Calculated properties

Calculations on SiN2 in I-4m2, tetragonal with r²SCAN yield a volume per atom of 9.5 Å³ per atom. With r²SCAN, we obtain for BaZnW2Te6 in P1 a volume per atom of 32.2 Å³ per atom. With r2SCAN+rVV10, we obtain for Cu2SnO5 in P2/c a volume per atom of 12.1 Å³ per atom. With GGA-PBEsol, we obtain for Al2CuB2 in P4/mbm, tetragonal a volume per atom of 10.2 Å³ per atom. Calculations on PtZr4B6 in P-6m2, hexagonal with r²SCAN yield a volume per atom of 11.8 Å³ per atom. Calculations on Co3Fe3Si2 in R3m, rhombohedral with r²SCAN yield a volume per atom of 10.8 Å³ per atom. Calculations on MoHf3As6 in Pmc21, orthorhombic with r2SCAN+rVV10 yield a volume per atom of 18.3 Å³ per atom. With r²SCAN, we obtain for TiCa3O5 in P-1, triclinic a volume per atom of 13.0 Å³ per atom. With r²SCAN, we obtain for LiMnTaS3 in P3m1 a volume per atom of 17.0 Å³ per atom. Calculations on AlHfBa in Pmmn, orthorhombic with GGA-PBEsol yield a volume per atom of 31.6 Å³ per atom. With r²SCAN, we obtain for MoMgBaO5 in P-1, triclinic a volume per atom of 15.6 Å³ per atom. Calculations on MgNa2S2 in Ibam, orthorhombic with r2SCANh yield a volume per atom of 22.4 Å³ per atom. With r²SCAN, we obtain for Mg2Ag2SiO5 in Cc, monoclinic a volume per atom of 12.8 Å³ per atom. With r2SCAN+U, we obtain for Fe3MgO4 in P2/m, monoclinic a volume per atom of 10.0 Å³ per atom. Calculations on MgAgLaSe3 in Pmmn, orthorhombic with r2SCAN+rVV10 yield a volume per atom of 26.3 Å³ per atom. With r²SCAN, we obtain for Mn3Fe2Ir2Ga in P-4m2 a volume per atom of 13.4 Å³ per atom.